Simulation summary

At the a collision-limit estimate on r²SCAN-D4//PBE0-D3(BJ) level, the gas-phase reaction SiCl3(NH2) → SiCl2(NH2) + Cl (remark: not checked against measurements) shows an upper-limit estimate of log10(k∞ / s⁻¹) at T = 200 °C of -32.4, an upper-limit estimate of log10(k∞ / s⁻¹) at T = 300 °C of -23.8 and an upper-limit estimate of log10(k∞ / s⁻¹) at T = 400 °C of -17.7. According to a collision-limit estimate on r²SCAN-D4//PBE0-D3(BJ), the gas-phase reaction AlCl2(OMe) → AlCl2 + OMe (remark: not checked against measurements) has an upper-limit estimate of log10(k∞ / s⁻¹) at T = 200 °C of -30.0, an upper-limit estimate of log10(k∞ / s⁻¹) at T = 300 °C of -21.6 and an upper-limit estimate of log10(k∞ / s⁻¹) at T = 400 °C of -15.6. At the a collision-limit estimate on ωB97M(2)//PBE0-D3(BJ) level, the gas-phase reaction GaH2(NEt2) → GaH2 + NEt2 (remark: not checked against measurements) shows an upper-limit estimate of log10(k∞ / s⁻¹) at T = 200 °C of -18.9, an upper-limit estimate of log10(k∞ / s⁻¹) at T = 300 °C of -12.3 and an upper-limit estimate of log10(k∞ / s⁻¹) at T = 400 °C of -7.8. According to a collision-limit estimate on r²SCAN-D4//PBE0-D3(BJ), the gas-phase reaction Nb(iBu)F4 → NbF4 + iBu (remark: not checked against measurements) has an upper-limit estimate of log10(k∞ / s⁻¹) at T = 200 °C of -4.5, an upper-limit estimate of log10(k∞ / s⁻¹) at T = 300 °C of -0.3 and an upper-limit estimate of log10(k∞ / s⁻¹) at T = 400 °C of 2.7. At the a collision-limit estimate on r²SCAN-D4//PBE0-D3(BJ) level, the gas-phase reaction Y(nacnac)3 → Y(nacnac)2 + nacnac (nacnac: N,N'-dimethyl-2,4-pentanediiminato) (remark: not checked against measurements; the functionals disagree widely) shows an upper-limit estimate of log10(k∞ / s⁻¹) at T = 200 °C of -24.0, an upper-limit estimate of log10(k∞ / s⁻¹) at T = 300 °C of -16.0 and an upper-limit estimate of log10(k∞ / s⁻¹) at T = 400 °C of -10.4. According to a collision-limit estimate on r²SCAN-D4//PBE0-D3(BJ), the gas-phase reaction [InF]2 → 2 InF (remark: not checked against measurements) has an upper-limit estimate of log10(k∞ / s⁻¹) at T = 200 °C of 0.9, an upper-limit estimate of log10(k∞ / s⁻¹) at T = 300 °C of 3.6 and an upper-limit estimate of log10(k∞ / s⁻¹) at T = 400 °C of 5.5. According to a collision-limit estimate on r²SCAN-D4//PBE0-D3(BJ), the gas-phase reaction Ru(CO)4(PH3) → Ru(CO)3(PH3) + CO (remark: not checked against measurements) has an upper-limit estimate of log10(k∞ / s⁻¹) at T = 200 °C of 1.5, an upper-limit estimate of log10(k∞ / s⁻¹) at T = 300 °C of 4.3 and an upper-limit estimate of log10(k∞ / s⁻¹) at T = 400 °C of 6.3. At the a collision-limit estimate on CCSD(T)//PBE0-D3(BJ) level, the gas-phase reaction TiCl2(OH)2 → TiCl2(OH) + OH (remark: not checked against measurements) shows an upper-limit estimate of log10(k∞ / s⁻¹) at T = 200 °C of -29.5, an upper-limit estimate of log10(k∞ / s⁻¹) at T = 300 °C of -21.3 and an upper-limit estimate of log10(k∞ / s⁻¹) at T = 400 °C of -15.5.